| Crystal | Symmetry | Method | Result |
|---|---|---|---|
| Ba₈BiIn₂ | C2/m | r2SCAN meta-GGA | density of states at the Fermi energy 0.47 per eV per atom |
| BGdIrN | P4/nmm | r2SCAN meta-GGA | density of states at the Fermi energy 0.13 per eV per atom |
| S₂Ta₃ | Aem2 | r2SCAN meta-GGA | elastic constant C11 302 GPa; elastic constant C12 61.7 GPa; elastic constant C13 90.0 GPa; elastic constant C22 208 GPa; elastic constant C23 60.2 GPa; elastic constant C33 244 GPa |
| Cl₆Na₂RhTl | R3 | r2SCAN+rVV10 | avg. Bader vol. (Na) 9.3 Å3; avg. Bader vol. (Tl) 31.2 Å3; avg. Bader vol. (Rh) 13.4 Å3; avg. Bader vol. (Cl) 30.9 Å3 |
| F₆Sn₂Sr | C2/c | r2SCAN shifted to the HSE06 gap | direct optical absorption onset E_onset at 1 μm⁻¹ 4.70 eV; calculated absorption onset energy minus bandgap 0.07 eV; direct optical absorption onset E_onset at 10 μm⁻¹ 4.98 eV; 589 nm absorption coefficient due to k-conserving transitions 0.00 per μm; ideal solar cell efficiency for a 0.5 μm thick absorber with direct absorption only 0.0 % |
| Bi₂CrO₆Zn | Cm | r2SCAN+U | mean Bader effective charge Q_B of Bi 1.94 e; mean Bader effective charge Q_B of Zn 1.36 e; mean Bader effective charge Q_B of Cr 2.03 e; mean Bader effective charge Q_B of O -1.21 e |
| Y5Si3 | P63/mcm | r2SCAN meta-GGA | formation energy -0.78 eV per atom |
| CuF₁₂Pt₂ | P1̄ | r2SCAN+rVV10 | normalized volume derivative of the magnetic moment, (V/M)(dM/dV) -0.01; bulk modulus B 36.8 GPa |
| AgZrF5 | Immm | r2SCAN meta-GGA | r2SCAN band gap before spin-orbit correction 3.44 eV |
| Na6TlF12 | R-3 | r2SCAN meta-GGA | net spin moment with SOC 3.00 μB per formula unit |
| BaCdGeS₄ | Fdd2 | r2SCAN+rVV10 shifted to the HSE06 gap | static refractive index n(0) 2.21; high-frequency dielectric constant 4.88; n at 589 nm 2.30; long-wavelength refractive-index anisotropy 0.113; birefringence at 589 nm 0.133; Abbe number V_d 19 |
| Fe₄Ir₃Rh | Pmmm | r2SCAN meta-GGA | bulk modulus 247 GPa |
| Pr₂Pt₃Si₅ | Ibam | r2SCAN meta-GGA | d_NN(Pt–Si) 2.44 angstrom; d_NN(Pr–Si) 3.06 angstrom |
| Mg(NO3)2 | Pca21 | r2SCAN shifted to the HSE06 gap | refractive index along the a axis at 589 nm 1.65; refractive index n along [010] at λ = 589 nm 1.66; refractive index along the c axis at 589 nm 1.63 |
| C14 Laves phase CaLi₂ | P6₃/mmc | r2SCAN meta-GGA | optical absorption per unit volume of a small spherical particle in water between 400 and 700 nm 117 μm²/μm³; optical absorption per unit volume of a small spherical particle in water between 700 and 1350 nm 1.8 μm²/μm³ |
| KS2O3 | Cc | r2SCAN meta-GGA | density-of-states mass of conduction electrons 8.3 m₀; 300 K effective density of conduction-band states N_C 6e+20 cm^-3; spacing of the two lowest CBs 0.00 eV; effective mass (holes) 13 m₀; hole density-of-states effective mass 9.8 m₀; effective valence band density of states (300 K) 7.7e+20 cm^-3 |
| AuInS₂ | R3̄m | r2SCAN meta-GGA | electron band mass 0.22 m₀ |
| F₄HPu | Cmcm | r2SCAN+U | average volume per atom 14.0 Å³/atom |
| Cu₂F₂SSr₂Te | P4mm | HSE06 hybrid DFT | calculated minimum vertical gap between the valence and conduction bands 2.27 eV; calculated band gap with SOC 2.11 eV; calculated direct gap E_g,dir with spin-orbit coupling included 2.11 eV |
| Ca₂PaSb₄Y | P2/m | r2SCAN+rVV10 | d_NN(Pa–Sb) 3.03 angstrom; d_NN(Y–Sb) 3.10 angstrom; d_NN(Ca–Sb) 3.16 angstrom |
| B₄Co₂W | Immm | r2SCAN meta-GGA | N(E_F) with SOC 0.23 per eV per atom; E_coh (SOC) 6.22 eV per atom |
| Ba2YCu3O6F | Pmmm | r2SCAN meta-GGA | d_NN(Cu–O) 1.85 angstrom; d_NN(Cu–F) 1.97 angstrom; d_NN(Y–O) 2.39 angstrom; d_NN(Ba–O) 2.78 angstrom |
| Ca₃MgNi₂ | C2/m | r2SCAN+rVV10 | average volume per atom 26.6 Å³/atom |
| Mn5O9F | P1 | r2SCAN+U+rVV10 | distance to the convex hull 124 meV per atom; D_calc 4.54 g cm⁻³ |